Q: What does rev-vdW-DF2 give for 4-atom Mo nanocluster on adsorbate-free beta-Si3N4(0001) (most stable structure located, not reacted with the substrate) (remark: the same calculation in r2SCAN+rVV10 missed its lab check; an atom lies within the surface; includes a change of depth between the clusters; the intact adatom is only metastable; the surface is metastable, as it has a lower form)?
A: The energy to remove one atom from the cluster as an isolated adatom is -0.08 eV.